DFT results

r2SCAN+rVV10 run on C14H15NOS in Pc finished: mean Bader charge (C) = 0.02 e, mean Bader charge (H) = 0.14 e, mean Bader charge (O) = -1.24 e, mean Bader charge (N) = -1.22 e, mean Bader charge (S) = 0.00 e